LuTaTc2 (Fm-3m, #225) by r2SCAN meta-GGA → formation energy per atom -0.21 eV per atom
RbPaF6 (Cmme) by r2SCAN+rVV10 → net magnetization 0.00 μB per atom
MgAl2SiAs4 (Pmn21) by HSE06 hybrid DFT → calculated bandgap 2.10 eV
BaFeCu5Sb2 (P4/mmm, #123) by r2SCAN+rVV10 → average volume per atom 19.1 Å³/atom